{"formula": "Li2MnCrO4", "sg": "P-1", "xc": "r2SCAN+U", "volume per atom [Å^3/atom]": 8.9}
{"formula": "Fe3CrO6", "sg": "Cc", "xc": "r2SCAN+U", "volume per atom [Å^3/atom]": 10.8}